{"formula": "rhombohedral KNbO3", "sg": "R3m", "xc": "r2SCAN meta-GGA", "static dielectric constant ε_0": 34, "experimental value": "KNbO3 (Amm2): static permittivity 1000 (component associated with r42)"}
{"formula": "Bi4O7", "sg": "P-1", "case": "-1% biaxial strain in the (001) plane", "xc": "GGA-PBEsol", "remark": "doubtful", "static dielectric constant ε_0": 38}
{"formula": "tetragonal AgLuO", "sg": "P4/nmm, #129", "xc": "AM05", "remark": "without LO-TO splitting", "ω_max(Γ) [cm⁻¹]": 578}
{"formula": "HfTiS2Se2", "sg": "P1", "xc": "r2SCAN+D3(BJ)", "volume per atom [Å³ per atom]": 22}
{"formula": "rhombohedral Zn₂Au₂Pd", "sg": "R-3m, #166", "case": "(0001)-plane biaxial strain: -1%", "xc": "r2SCAN+D3(BJ)", "volume per atom [Å³ per atom]": 15}
{"formula": "triclinic Mg₂Si₃GeO₁₀", "sg": "P-1, #2", "xc": "MACE-MPA-0 (machine-learned potential)", "heat of formation [eV per atom]": -2.7}
{"formula": "cubic InAuMg", "sg": "F-43m, #216", "xc": "GGA-PBEsol", "electronic DOS in a window of about ±0.2 eV centered on the Fermi energy [states/eV per atom]": 0.389, "average v_F [10⁵ m/s]": 10.82, "isotropic shear modulus μ (Hill approximation) [GPa]": 21.77, "Hill-averaged Young's modulus [GPa]": 59.38, "elastic stiffness coefficient c11 [GPa]": 100.1, "elastic stiffness coefficient c12 [GPa]": 59.05}
{"formula": "cubic AgNaTe", "sg": "F-43m, #216", "xc": "rSCAN", "volume per atom [Å³ per atom]": 27}